Calculated properties

With r2SCAN+U+rVV10, we obtain for NaCu2HgCl6 [No. 15] a g(EF) of 0.23 per eV per atom. Calculations on CaIrSn [No. 62] with DFT-r2SCAN yield a g(EF) of 0.52 per eV per atom. With DFT-r2SCAN, we obtain for Ti3Zn [No. 221] a g(EF) of 0.91 per eV per atom. With DFT-r2SCAN, we obtain for MnPt2Zn [P4/mmm] a g(EF) of 0.26 per eV per atom. With DFT-r2SCAN, we obtain for KRu2O8 [No. 12] a g(EF) of 0.59 per eV per atom. With DFT-r2SCAN, we obtain for Sr2LaY [No. 99] a g(EF) of 0.74 per eV per atom. With DFT-r2SCAN, we obtain for LaPd6Zn [No. 123] a g(EF) of 0.73 per eV per atom. With DFT-r2SCAN, we obtain for Fr2Au2Tl [No. 15] a g(EF) of 0.33 per eV per atom. Calculations on Ti5Ni6Zn [Immm] with DFT-r2SCAN yield a g(EF) of 0.87 per eV per atom. Calculations on Ca2ZnAl2 [No. 71] with DFT-r2SCAN yield a g(EF) of 0.44 per eV per atom. Calculations on BaIr4In6 [No. 121] with DFT-r2SCAN yield a g(EF) of 0.64 per eV per atom. With DFT-r2SCAN, we obtain for TaW3 [R-3m] a g(EF) of 0.32 per eV per atom. With DFT-r2SCAN, we obtain for ThCr2Si2-type BaRh2As2 [I4/mmm] a g(EF) of 0.65 per eV per atom. Calculations on HfTi6Sn6 [No. 191] with DFT-r2SCAN yield a g(EF) of 0.48 per eV per atom. With DFT-r2SCAN, we obtain for NbGaAl [No. 63] a g(EF) of 0.32 per eV per atom. With DFT-r2SCAN, we obtain for Pt2Ga2Bi [I4/mmm] a g(EF) of 0.41 per eV per atom.